Simulation summary

When an O atom (bonded to 1 Ga and 2 Zn; 3.66 Å from the defect) at an O vacancy (charge 0; the missing O was bonded to 3 Ga; nearest metals Ga at 1.5 Å, Ga at 1.9 Å, Ga at 2.1 Å, Zn at 3.2 Å and Zn at 3.6 Å) in amorphous Ga-Zn oxide (Ga:Zn = 1:1) is calculated with DFT-r2SCAN (remark: not checked against measurements; a learned potential made the glass; includes a lasting rearrangement of the glass; with the core hole its sign may differ), the initial-state O 1s core-level binding energy shift relative to the O average in the defect-free film is -0.77 eV and the initial-state O 1s core-level shift (CLS) from the same atom's binding energy in the pristine structure is -0.18 eV.
When an O atom (bonded to 1 In, 1 Ga and 1 Zn; 3.30 Å from the defect) at two interstitial H from a split H2 (charge 0; as one H on metal and a hydroxyl; the metals nearest to either H are Zn at 1.9 Å, In at 1.9 Å, Ga at 2.4 Å, In at 2.5 Å and Zn at 3.2 Å) in amorphous InGaZnO4 of low density (4.75 g/cm³) is calculated with DFT-r2SCAN (remark: not checked against measurements; a learned potential made the glass; with the core hole its sign may differ), the initial-state O 1s core-level binding energy shift relative to the O average in the defect-free film is 0.18 eV and the initial-state O 1s core-level shift (CLS) from the same atom's binding energy in the pristine structure is 0.07 eV.
We ran DFT-r2SCAN on an O atom (bonded to 3 In; 3.72 Å from the defect) at an O vacancy (charge 0; the missing O was bonded to 3 In; nearest metals In at 1.8 Å, In at 1.9 Å, In at 2.4 Å, Zn at 3.0 Å and In at 3.8 Å) in amorphous In-Zn-O with In:Zn = 5:1 (remark: not checked against measurements; a learned potential made the glass; with the core hole its sign may differ) and found that its initial-state O 1s core-level binding energy shift relative to the O average in the defect-free film is -0.03 eV and its initial-state O 1s core-level shift (CLS) from the same atom's binding energy in the pristine structure is -0.21 eV.
When an O atom (bonded to 2 Ga and 2 Zn; to 2 Ga and 1 Zn without the defect; 2.39 Å from the defect) at interstitial H (charge -1; as H on metal; nearest metals Ga at 1.5 Å, Ga at 2.4 Å, Ga at 2.6 Å, Ga at 3.0 Å and Ga at 3.1 Å) in amorphous Ga-Zn-O with Ga:Zn = 5:1 is calculated with DFT-r2SCAN (remark: not checked against measurements; a learned potential made the glass; usually not the lowest form at this charge; without the cell's charged background, about 0.2 eV higher per unit of positive charge; with the core hole its sign may differ), the initial-state O 1s core-level binding energy shift relative to the O average in the defect-free film is -0.30 eV and the initial-state O 1s core-level shift (CLS) from the same atom's binding energy in the pristine structure is -0.01 eV.
When an O atom (bonded to 3 Ga; 2.72 Å from the defect) at interstitial H (charge -1; as H on metal; nearest metals Ga at 1.7 Å, In at 1.9 Å, Ga at 3.1 Å, Ga at 3.2 Å and In at 3.2 Å) in amorphous In-Ga-O with In:Ga = 1:2 is calculated with DFT-r2SCAN (remark: not checked against measurements; a learned potential made the glass; usually not the lowest form at this charge; includes a lasting rearrangement of the glass; without the cell's charged background, about 0.2 eV higher per unit of positive charge; with the core hole its sign may differ), the initial-state O 1s core-level binding energy shift relative to the O average in the defect-free film is 0.88 eV and the initial-state O 1s core-level shift (CLS) from the same atom's binding energy in the pristine structure is 0.07 eV.
We ran DFT-r2SCAN on an O atom (bonded to 1 In and 2 Ga; 3.34 Å from the defect) at an O vacancy holding one H (charge -1; as H on metal; the missing O was bonded to 2 In and 2 Ga; nearest metals In at 1.6 Å, In at 2.1 Å, Ga at 2.2 Å, Ga at 2.3 Å and Zn at 3.4 Å) in amorphous indium gallium zinc oxide with an atomic ratio of In:Ga:Zn = 2:3:1 (remark: not checked against measurements; a learned potential made the glass; metals trap two of the electrons, and in HSE06 such forms are almost never as stable as charge +1; without the cell's charged background, about 0.2 eV higher per unit of positive charge; with the core hole its sign may differ) and found that its initial-state O 1s core-level binding energy shift relative to the O average in the defect-free film is -0.06 eV and its initial-state O 1s core-level shift (CLS) from the same atom's binding energy in the pristine structure is 0.16 eV.
When an O atom (bonded to 1 In and 4 Zn; to 1 In and 3 Zn without the defect; 3.07 Å from the defect) at an O vacancy (charge 0; the missing O was bonded to 2 In and 2 Zn; nearest metals Zn at 1.5 Å, Zn at 1.6 Å, In at 2.3 Å, In at 2.6 Å and Zn at 2.9 Å) in amorphous In-Zn-O with In:Zn = 1:2 is calculated with DFT-r2SCAN (remark: not checked against measurements; a learned potential made the glass; with the core hole its sign may differ), the initial-state O 1s core-level binding energy shift relative to the O average in the defect-free film is 0.25 eV and the initial-state O 1s core-level shift (CLS) from the same atom's binding energy in the pristine structure is 0.09 eV.
When an O atom (bonded to 2 In and 1 Ga; 2.94 Å from the defect) at interstitial H (charge -1; as a hydroxyl; nearest metals In at 2.5 Å, In at 2.6 Å, In at 2.7 Å, Ga at 2.8 Å and Ga at 3.1 Å) in amorphous In-Ga-O with In:Ga = 2:1 is calculated with DFT-r2SCAN (remark: not checked against measurements; a learned potential made the glass; metals trap two of the electrons, and in HSE06 such forms are almost never as stable as charge +1; includes a lasting rearrangement of the glass; without the cell's charged background, about 0.2 eV higher per unit of positive charge; with the core hole its sign may differ), the initial-state O 1s core-level binding energy shift relative to the O average in the defect-free film is 0.08 eV and the initial-state O 1s core-level shift (CLS) from the same atom's binding energy in the pristine structure is -0.13 eV.